First-principles data

Crystal & Symmetry & Method & Remark & Highest Γ-point phonon frequency [cm^-1] \\
\hline
rhombohedral GaZnNi$_2$Y$_4$ & R$\bar{3}$m, #166 & PET-OMat-S (machine-learned potential) & without LO-TO splitting & 174 \\